First-principles data

When cooperite (PtS) ((001)-plane biaxial strain: +1.5%, cell clamped out of plane) is calculated with DFT-LDA (remark: doubtful: the gap is so narrow that the bands may be inverted), the mean electron effective mass is 1.00 electron masses. When La3CuSiSe7 (P63) is calculated with N12, the mean electron effective mass is 1.21 electron masses. When LuScCu2O2Se2 (P4mm) ([110] axis strained uniaxially by -4.5%) is calculated with LDA+U, the mean electron effective mass is 1.00 electron masses. We ran DFT (PBEsol) on ordered CsRbAuP0.5As0.5 (Pm) and found that its mean electron effective mass is 0.37 electron masses.